Computed values

m-hafnia, C–H defect pair (C_O–H_i), O site (4 × Hf, 2.14–2.25 Å), q = -1
functional: r2SCAN
net atomic charge from Bader analysis for one Hf atom 2.1 Å from the center of the defect: 2.54 e
net atomic charge from Bader analysis for one Hf atom 2.2 Å from the center of the defect: 2.57 e
net atomic charge from Bader analysis for one Hf atom 2.3 Å from the center of the defect: 2.56 e
O Bader charge averaged over 2 atoms located 2.5 Å from the center of the defect: -1.33 e
net atomic charge from Bader analysis for one O atom 2.6 Å from the center of the defect: -1.35 e
net atomic charge from Bader analysis for one O atom 2.7 Å from the center of the defect: -1.30 e